Calculated properties

compound  symmetry  method  result  experiment
Ag2GaBO4  I-4  r2SCAN  density 6.65 g/cc; E_compound − E_competing phases 77 meV/atom; cohesive energy Ec 4.74 eV/atom  -
TeO2  Fm-3m  r2SCAN  density 6.98 g/cc; E_compound − E_competing phases 440 meV/atom; cohesive energy Ec 3.27 eV/atom  TeO2 (P41212): cohesive energy = 3.57 eV per atom (heats of formation); TeO2 (tetragonal 422, P41212): density = 5990 kg/m³, or 5.99 g/cm³
Cs2CuNbTe4  C2  r2SCAN  density 4.75 g/cc; E_compound − E_competing phases -1 meV/atom; cohesive energy Ec 3.44 eV/atom  -
KDyTe2  R-3m  r2SCAN+rVV10  density 5.46 g/cc; E_compound − E_competing phases -158 meV/atom  -
FeSbO3  Cmc2_1  r2SCAN+U  density 5.46 g/cc; E_compound − E_competing phases 75 meV/atom  -
Sn2Se3  P-3m1  rev-vdW-DF2  density 5.98 g/cc; E_compound − E_competing phases 0 meV/atom; DOS at the Fermi level 0.40 per eV per atom  -
Hf3SiN  Cmcm  r2SCAN  density 12.13 g/cc; E_compound − E_competing phases -6 meV/atom; cohesive energy Ec 6.96 eV/atom; DOS at the Fermi level 0.40 per eV per atom  -
ZnCoRhO4  Imma  r2SCAN  density 6.78 g/cc; E_compound − E_competing phases 11 meV/atom; cohesive energy Ec 4.60 eV/atom  -
Y2MgZrS6  P2_1/c  r2SCAN+rVV10  density 3.84 g/cc; E_compound − E_competing phases 26 meV/atom; cohesive energy Ec 5.58 eV/atom  -
CdInPSe  R3m  r2SCAN  density 5.15 g/cc; E_compound − E_competing phases 19 meV/atom; cohesive energy Ec 2.90 eV/atom  -
C15 LaMg2  Fd-3m  PBEsol  density 3.80 g/cc; E_compound − E_competing phases 10 meV/atom; DOS at the Fermi level 0.89 per eV per atom  density = 3.677 g/cm³
AcSn3  Pm-3m  LDA  density 8.74 g/cc; E_compound − E_competing phases -24 meV/atom; DOS at the Fermi level 0.68 per eV per atom  -
Sr4Cu2O7  P4/mbm  r2SCAN+U  density 5.23 g/cc  -
K3Lu(AsO4)2  P-3m1  r2SCAN+rVV10  density 4.44 g/cc; E_compound − E_competing phases 9 meV/atom; cohesive energy Ec 4.85 eV/atom  -
In4ZrTiSe10  P1  r2SCAN+rVV10  density 5.52 g/cc; E_compound − E_competing phases 70 meV/atom; cohesive energy Ec 3.92 eV/atom  -
LaGaN2  P3_121  r2SCAN  density 6.46 g/cc; E_compound − E_competing phases 27 meV/atom; cohesive energy Ec 5.17 eV/atom  -
RhPdBe2  Fm-3m  PBEsol  density 8.89 g/cc; DOS at the Fermi level 0.24 per eV per atom  -
Nb9AuIn  R3m  PBEsol  density 9.77 g/cc; E_compound − E_competing phases 97 meV/atom; DOS at the Fermi level 1.02 per eV per atom  -
Pt3Ga3Si4  Im-3m  r2SCAN  density 9.50 g/cc; E_compound − E_competing phases 43 meV/atom; cohesive energy Ec 4.89 eV/atom; DOS at the Fermi level 0.10 per eV per atom  -
ZrBr2  R-3m  r2SCAN+rVV10  density 5.58 g/cc; E_compound − E_competing phases -63 meV/atom; cohesive energy Ec 4.50 eV/atom  ZrBr2 (phase not stated): density = 5 g/cm³
Ge2Sb2Te3  R-3m  r2SCAN+rVV10  density 6.47 g/cc; E_compound − E_competing phases 89 meV/atom; cohesive energy Ec 3.01 eV/atom; DOS at the Fermi level 0.62 per eV per atom  -
Ga3Ge2As2  Cm  PBEsol  density 5.24 g/cc; DOS at the Fermi level 0.23 per eV per atom  -
Ta16B15  C2  r2SCAN  density 14.14 g/cc; E_compound − E_competing phases 57 meV/atom; cohesive energy Ec 7.91 eV/atom; DOS at the Fermi level 0.25 per eV per atom  -
BeAl4S7  C2  r2SCAN  density 2.33 g/cc; E_compound − E_competing phases 5 meV/atom; cohesive energy Ec 4.48 eV/atom  -